First-principles data

| compound | case | theory | remark | result |
|---|---|---|---|---|
| methylated amorphous SiO₂ with 2.8 × 10¹⁴ Si-CH₃/cm² and 1.4 × 10¹⁴ OH/cm² (SiOCH model) | reaction OH* + Hacac → acac* + H2O (Hacac = acetylacetone (enol)), 1.45 nm² supercell | HSE06-D3(BJ)//r²SCAN+rVV10 | r2SCAN+rVV10 missed its lab check on barriers; a higher saddle may lie on the way; a lower path may exist; one patch of a glass that a learned potential made; the slab may have a lower form | ΔE‡ (from the adsorbed state) 1.41 eV; E_TS − E(separated reactants) 0.51 eV |
| NH₂/NH-terminated amorphous Si₃N₄ (4.3 NH₂/nm², 4.3 NH/nm²) | reaction N-H* + SiH3(NSi2H6) → N-SiH3* + disilazane, 1.16 nm² supercell | ωB97M-V//r²SCAN+rVV10 | r2SCAN+rVV10 missed its lab check on barriers; its edge-sharing tetrahedra may be unusually reactive; one patch of a glass that a learned potential made; the slab has a lower form | ΔE‡ (from the adsorbed state) 1.12 eV; E_TS − E(separated reactants) 0.34 eV |
| otherwise uncovered silicon (001) surface with 2×1 periodicity | reaction SnH2* → Sn* + H2(g) (elimination from an adsorbed fragment; the group's H leaves with one of its own H atoms) bridging neighbouring atoms of two dimers in one row (Si and Si), 2.36 nm² surface cell | r²SCAN+rVV10 | not checked against measurements; a state with two lone dangling bonds may have a lower, spin-polarized form | activation barrier 1.71 eV; activation energy of the reverse reaction starting from the adsorbed products 1.42 eV |
| amorphous Al₂O₃ surface bearing 7.2 OH groups per nm² | reaction O-H* + Mo(NtBu)2(NMe2)2 → O-Mo(NtBu)2(NMe2)* + HNMe2 (Mo(NtBu)2(NMe2)2 = bis(tert-butylimido)bis(dimethylamido)molybdenum) at a full inhibitor layer of butylphosphonic acid (bound by BuPO3H2 + OH* → PC4H10O3* + H2O; 5.4 per nm²), less one molecule per cell,, 1.11 nm² supercell | optB88-vdW//r²SCAN+rVV10 | not checked against measurements; crowded by its periodic images; from a constrained structure, not a true saddle; one patch of a glass that a learned potential made; the reference layer relaxed to a lower form; the slab has a lower form | ΔE‡ (from the adsorbed state) 9.03 eV |
| clean Ge(001)-2×1 with +1.5% in-plane biaxial strain | reaction Ge2H6(g) → GeH3* + GeH3* (dissociative adsorption; the two halves go to the two atoms of one dimer) at whichever two nearby dimer atoms give the lowest path (bare Ge and bare Ge), 2.64 nm² surface cell | HSE06-D3(BJ)//r²SCAN+rVV10 | r2SCAN+rVV10 missed its lab check on barriers; a lower path may exist | transition-state energy relative to the adsorbed state 0.66 eV; saddle-point energy relative to the separated reactants -0.13 eV; barrier for the reverse reaction 2.01 eV; overall energy barrier (largest rise from any state to a later one) 0.66 eV |
| otherwise Cl-passivated Si(001)-2×1 surface with rebonded SB steps | reaction CH3* + H* → CH4(g) (recombinative desorption) at two neighbouring rebonded atoms at a step's foot (Ge-CH3 and Ge-H), 4.73 nm² surface cell | RPBE//r²SCAN+rVV10 | r2SCAN+rVV10 missed its lab check on barriers; a state with two lone dangling bonds may have a lower, spin-polarized form | activation barrier 2.21 eV; activation energy of the reverse reaction starting from the adsorbed products 1.34 eV |
| unpassivated Al(111) surface | reaction SiMe3(NMe2) → SiMe3* + NMe2* (dissociative adsorption), 1.10 nm² surface cell | rev-vdW-DF2//r²SCAN+rVV10 | r2SCAN+rVV10 missed its lab check on barriers | transition-state energy relative to the adsorbed state 1.28 eV; saddle-point energy relative to the separated reactants 0.57 eV; barrier for the reverse reaction 0.80 eV; overall energy barrier (largest rise from any state to a later one) 1.28 eV |
| bare wurtzite ZnO(10-10) | ligand transfer O* + TiF4 → O-TiF3* + F*, which hands F to a top Zn atom (originally bonded to 3 O), 1.34 nm² cell | r²SCAN+rVV10 | not checked against measurements; a higher saddle may lie on the way; the ligand ends on another atom; the saddle may be that of another motion | ΔE‡ relative to the adsorbed state 0.91 eV; transition-state energy vs. reactants at infinite separation -1.57 eV; reverse activation barrier, E_a,rev 0.85 eV |
| otherwise H-covered 4H-SiC(000-1) with bilayer steps | reaction PH2* → PH* + H* (decomposition of an adsorbed fragment; the group's H moves to a surface Si atom that is two bonds from its site) at two neighbouring atoms of a step's edge (Si-PH2 and bare Si), 2.62 nm² cell | ωB97M-V//r²SCAN+rVV10 | r2SCAN+rVV10 missed its lab check on barriers | activation barrier 0.52 eV; barrier for the reverse reaction 0.93 eV |